Simulation summary

TiRuAl2 [F-43m, #216]; PET-OMat-S (machine-learned potential); lowest ω_opt(Γ) (< 0 if imaginary): 177.7 1/cm; lattice thermal conductivity (κxx + κyy + κzz)/3 at room temperature: 9.884 W/(m K); orientation-averaged phonon thermal conductivity at room temperature for isotopically pure material: 10.09 W/(m K)
TiTaNb2C2 [P3m1, #156]; GGA-PBEsol (remark: without LO-TO splitting); top zone-centre optical mode: 653 1/cm